Calculated properties

When SrGeF6 [R-3] is calculated with hybrid DFT (HSE06), the volume per atom is 18.1 Å³ per atom.
We ran PET-MAD-S 1.6+D3(BJ) (machine-learned potential) on Cs2AlF5 [P4/mmm] (remark: without LO-TO splitting) and found that its ω_max(Γ) is 619 cm^-1.
When YCuSe2 [P3m1] is calculated with hybrid DFT (HSE06) (remark: without LO-TO splitting), the ω_max(Γ) is 220 cm^-1.
When Li2MgI4 [C2/m] is calculated with DFT (r2SCAN), the volume per atom is 33.5 Å³ per atom.
When BaCa2LaIr [P4/mmm] is calculated with hybrid DFT (HSE06) (remark: doubtful: it includes the strain energy of another functional's geometry), the E_f is -0.30 eV per atom.
When CaAu4ZnIn [I-4m2] is calculated with SevenNet-l3i5 (machine-learned potential), the modulus of rigidity (Hill average) is 11.62 GPa, the VRH Young's modulus is 33.34 GPa, the elastic stiffness constant C11 is 105.7 GPa, the elastic stiffness constant C12 is 80.65 GPa, the elastic stiffness constant C13 is 67.71 GPa and the elastic stiffness constant C33 is 125.7 GPa.
When Rb3AuI2 [I4/mmm] is calculated with HISS+SOC, the average electron effective mass is 0.58 m0.
We ran hybrid DFT (HSE06) on InAuSb2 [P-4m2] and found that its E_f is 0.02 eV per atom.
We ran M06 on Sb3O4Br [P4/mmm] and found that its strong-absorption edge at α = 10 × 10⁴ cm⁻¹ is 4.079 eV, its 589 nm reflectivity is 18.28 %, its refractive index n (λ = 589 nm) is 2.494, its extinction coefficient k at 589 nm is 0.000, its refractive index n (λ = 193 nm) is 2.704 and its extinction coefficient k at 193 nm is 1.493.
We ran DFT (PBEsol) on β-Nb2C and found that its ab-plane electron-phonon resistivity at 300 K is 37.77 μΩ-cm, its c-axis ρ_e-ph at 300 K is 29.04 μΩ-cm, its λ_ep is 0.291 and its average distance an electron travels between collisions at 300 K is 6.396 nm. In experiments on Nb2C (hcp, P63/mmc), the resistivity is 65 μΩ cm (298 K).
When InScCu4 [F-43m] is calculated with MS0, the calculated bandgap is 0.00 eV.
When NaInSTe [Cc] is calculated with DD-r²SCANH, the calculated bandgap is 3.02 eV.
We ran rev-vdW-DF2 on Ti6BP2 [P-62m] and found that its calculated bandgap is 0.00 eV.
We ran MEAM (force field) on Si5C [P3m1] (under 2 GPa) and found that its volume per atom is 16.6 Å³ per atom.
We ran DFT (r2SCAN) on Ti2TaCN2 [Imm2] and found that its density is 8.669 g/cm3, its average nearest-neighbor distance is 2.129 Å, its unit-cell edge length a is 3.064 Å, its lattice constant b is 4.294 Å, its c-axis length is 9.221 Å and its ⟨d⟩ from the Ta site to its 6 NNs is 2.171 Å.
We ran DFT (PBEsol) on RbVTe3 [C2221] (with the lattice vectors of CsVTe3) (remark: without LO-TO splitting) and found that its ω_max(Γ) is 305 cm^-1.
We ran PBE0-1/3 on LiAgPb2Br6 [R3] (on the lattice of LiAgPb2Cl6) and found that its calculated bandgap is 5.13 eV.
When AgCuZnSnTe4 [I-4] is calculated with DFT (LDA), the modulus of rigidity (Hill average) is 19.70 GPa, the VRH Young's modulus is 52.68 GPa, the elastic stiffness constant C11 is 70.14 GPa, the elastic stiffness constant C12 is 45.15 GPa, the elastic stiffness constant C13 is 45.72 GPa and the elastic stiffness constant C33 is 70.89 GPa.
We ran WC on SrCaNI [R-3m] (remark: doubtful) and found that its average electron effective mass is 0.25 m0.
We ran DFT (r2SCAN) on Zn2AlBiO6 [R3] (remark: without LO-TO splitting) and found that its ω_max(Γ) is 625 cm^-1.
We ran hybrid DFT (HSE06) on SrPdIrGe2 [I-4m2] and found that its volume per atom is 19.3 Å³ per atom.
When TaNb3As4O4 [Cm] is calculated with DFT (PBEsol), the E_f is -1.10 eV per atom.
When Ta2Sn [P63/mmc] (with the lattice vectors of Ta2Al) is calculated with HSEsol+SOC, the near-Fermi-level density of states (DOS, window half-width ≈ 0.2 eV) is 0.528 states/eV per atom.
When Ba5SrB2P2O6 [P-6m2] is calculated with MS-PBEl, the average electron effective mass is 0.96 m0.